Computed values

With r²SCAN and r²SCAN+rVV10, we obtain for GeK3Se3 in C2/m a highest LO frequency of the IR-active modes of 298 cm-1.

Calculations on Sr3Cu2O5 in Immm with PBEsol+U yield a highest LO frequency of the IR-active modes of 569 cm-1.

Calculations on Ag2Mo2O7 in P-1 with r²SCAN yield a highest LO frequency of the IR-active modes of 943 cm-1.

With r²SCAN, we obtain for Ba2Cu3S6V in C2/c a highest LO frequency of the IR-active modes of 499 cm-1.